Computed values

Crystal & Functional & Remark & Allen-Feldman thermal conductivity (100 K) [W/(m K)] & Allen-Feldman thermal conductivity (150 K) [W/(m K)] & Allen-Feldman thermal conductivity (200 K) [W/(m K)] & Allen-Feldman thermal conductivity (250 K) [W/(m K)] & Allen-Feldman thermal conductivity (400 K) [W/(m K)] & Allen-Feldman thermal conductivity (500 K) [W/(m K)] \\
\hline
amorphous Ge13Se50Te37 & r2SCAN+rVV10 & a learned potential made the glass; this method failed its lab check; its conductivities tend to be low & 0.122 & 0.126 & 0.128 & 0.129 & 0.130 & 0.130 \\
amorphous Sb0.58Te0.42 & r2SCAN+rVV10 & a learned potential made the glass; this method failed its lab check; its conductivities tend to be low & 0.157 & 0.164 & 0.166 & 0.167 & 0.169 & 0.169 \\